First-principles data

| Compound | Space group | Method | Remark | Formation energy from the elements [eV per atom] |
|---|---|---|---|---|
| MgPt3O6 | Cmmm | DFT-PBEsol | - | -1.09 |
| intermetallic Mg₃ZrCu₄ | Im-3m, no. 229 | hybrid DFT (HSE06) | doubtful: it includes the strain energy of another functional's geometry | 0.02 |
| Ti₄C₃N | Cmmm, no. 65 | hybrid DFT (HSE06) | doubtful: it includes the strain energy of another functional's geometry | -1.27 |
| scandium palladium arsenide (ScPdAs) | F-43m, no. 216 | DFT-PBEsol | - | -1.06 |
| NiSbTe | P3m1, no. 156 | optB88-vdW | - | -0.06 |
| ordered ScTe₀.₅S₀.₅ | R3m, no. 160 | r2SCAN+D3(BJ)-ATM | - | -1.81 |
| K₃Cl₂Br | P-3m1, no. 164 | DFT (r2SCAN) | - | -2.17 |
| MgZn4S4Se | R3m | DFT (LDA) | doubtful: it includes the strain energy of another functional's geometry | -0.89 |
| ordered Mg₀.₅Hg₀.₅S | I4₁/amd, no. 141 | DFT-PBEsol | - | -0.74 |
| CdGePBi | I212121 | PET-OMat-S+D3(BJ) (machine-learned potential) | - | 0.14 |
| Hg2GeTe4 | I-4 | optB88-vdW | - | -0.13 |
| In₂BiSbTe₆ | Cm, no. 8 | DFT (LDA) | doubtful: it includes the strain energy of another functional's geometry | -0.18 |